| compound | symmetry | theory | result |
|---|---|---|---|
| cubic ScRh<sub>6</sub>Ir | Fm-3m | r2SCAN | interband ε2 (3 eV) 14; interband ε2 (5 eV) 7.3 |
| orthorhombic LaRhCu<sub>2</sub> | Pmmn | r2SCAN | interband ε2 (3 eV) 15; interband ε2 (5 eV) 7.9 |
| tetragonal Y<sub>2</sub>Ag<sub>3</sub> | I4/mmm | r2SCAN | interband ε2 (0.5 eV) 62; interband ε2 (0.75 eV) 38; interband ε2 (1 eV) 13; interband ε2 (1.25 eV) 14; interband ε2 (1.5 eV) 17; interband ε2 (2 eV) 12 |
| tetragonal LaTaSn | P4/nmm | r2SCAN | interband ε2 (0.5 eV) 19; interband ε2 (0.75 eV) 14; interband ε2 (1 eV) 16; interband ε2 (1.25 eV) 17; interband ε2 (1.5 eV) 20; interband ε2 (2 eV) 21 |